Calculated properties

compound & theory & remark & result \\
\hline
Fdd2 TiP2S6 (110) with a Cmc21 Y3GaO6 (110) overlayer & r2SCAN+rVV10 with HSE06 band edges & - & valence band offset ΔEv (positive if lower in the substrate) 0.518 eV; conduction band offset ΔEc (positive if lower in the substrate) 3.63 eV \\
2D heterostructure ZrNBr/MoSi2N4 & r2SCAN+rVV10 with HSE06 band edges & this method failed a lab check: barrier for holes & valence band offset ΔEv (positive if lower in the top layer) 1.05 eV \\
Fm-3m CeO2(111) on C2221 Y3TaO7(110) & r2SCAN+rVV10 with HSE06 band edges & - & valence band offset ΔEv (positive if lower in the substrate) 0.0895 eV; conduction band offset ΔEc (positive if lower in the substrate) -1.50 eV \\
Fm-3m Ag (100)/Fm-3m CaSe (100) interface & r2SCAN+rVV10 & this method failed a lab check: work of separation & W_sep 0.760 J m-2 \\
I4/mmm OsAl2(101) on P63/mmc MoTe2(0001) & r2SCAN+rVV10 with HSE06 band edges & - & valence band offset ΔEv (positive if lower in the substrate) 0.569 eV; conduction band offset ΔEc (positive if lower in the substrate) 0.394 eV \\
SrZr0.75Sn0.25O3/LaLuO3 heterojunction grown on LaLuO3(001) & a dielectric-dependent hybrid + SOC & this method failed a lab check: barrier for electrons & conduction band offset ΔEc (positive if lower in the first layer) 1.38 eV \\
Pnma Co2Si (100)/Pm-3m Ca3BiN (110) interface & r2SCAN+rVV10 & - & minimum atom–atom distance between film and substrate 1.77 Å; interfacial dipole energy 2.46 eV \\
P63/m Nb3S4 (11-20)/P63/mmc ScAl3C3 (10-10) interface & r2SCAN+rVV10 & - & minimum atom–atom distance between film and substrate 2.16 Å; interfacial dipole energy 1.09 eV \\
Pnma Sr2Si(100) on Fd-3m Si(100) & r2SCAN+rVV10 with HSE06 band edges & - & valence band offset ΔEv (positive if lower in the substrate) 0.274 eV; conduction band offset ΔEc (positive if lower in the substrate) -0.0502 eV \\
R3c BiFeO3 (11-20)/R-3c PrAlO3 (10-14) interface & r2SCAN+rVV10 & - & W_sep 2.99 J m-2; minimum atom–atom distance between film and substrate 1.88 Å; interfacial dipole energy 0.0739 eV \\
I41md TaAs(101) on P-3m1 Li2CeN2(10-11) & r2SCAN+rVV10 & - & minimum atom–atom distance between film and substrate 2.01 Å; interfacial dipole energy 2.54 eV \\
F-43m GaP (110)/I-42d MgGeP2 (100) interface & r2SCAN+rVV10 & - & W_sep 0.976 J m-2; minimum atom–atom distance between film and substrate 2.20 Å; interfacial dipole energy -0.00820 eV \\
I4/mmm Ba2ZrS4(001) on F-43m ZnSe(100) & r2SCAN+rVV10 with HSE06 band edges & - & valence band offset ΔEv (positive if lower in the substrate) -0.944 eV; conduction band offset ΔEc (positive if lower in the substrate) -1.92 eV \\
P-3m1 Ni2In3 (0001)/P6/mmm HfB2 (10-11) interface & r2SCAN+rVV10 & - & W_sep 2.10 J m-2; minimum atom–atom distance between film and substrate 2.11 Å; contact potential difference -0.00535 eV \\
Pt3Sn (111) bonded to Ga2O3 (100) (β-gallia structure) & r2SCAN+rVV10 with HSE06 band edges & - & φBn 1.12 eV \\
P6422 TaSi2 (10-11)/Pnma Ca2Ge (001) interface & r2SCAN+rVV10 & this method failed a lab check: work of separation & W_sep 1.95 J m-2 \\